Computed values

r²SCAN run on triclinic Ag2CdZn3Ga2S8 (P1) finished: bulk modulus = 70 GPa
r2SCAN+rVV10 run on orthorhombic La3AcO4Cl4 (Pmm2) finished: shear modulus = 39 GPa, Young's modulus = 100 GPa